Stillinger-Weber (force field) predicts that CdHgZn$_2$S$_4$ in P3m1 (P3m1 site ordering, fraction of unlike pairs = 10%) has a volume of 22 Å³ per atom.
PBEsol predicts that palladium(II) selenide in Fm$\bar{3}$m (remark: doubtful: it includes the strain energy of another functional's geometry) has an energy relative to the P42/m structure of 87.30 meV/atom.